Simulation summary

Compound & Space group & Case & Functional & Remark & Static relative permittivity \\
\hline
Ca$_{3}$SnF$_{2}$ & Cmcm & - & PBEsol & doubtful & 24.5 \\
MgBeZn$_{4}$Te$_{6}$ & P3m1 & - & PBEsol & - & 10.5 \\
MgZn$_{7}$O$_{8}$ & P3m1 & under biaxial strain of -3% in the (0001) plane & r2SCAN & - & 8.0 \\
YWN$_{3}$ & R3c & - & r2SCAN & - & 64.7 \\